We ran r²SCAN+U on Tl2MgNiF6 (Fm-3m) and found that its energy above hull is 4 meV/atom, its density is 7.38 g/cm³ and its formation energy with spin-orbit coupling is -2.587 eV/atom.

When Sc4SbN2S (P-6m2) is calculated with r2SCAN, the permittivity at 633 nm (ε1) is -1.4 and the permittivity at 633 nm (ε2) is 8.0.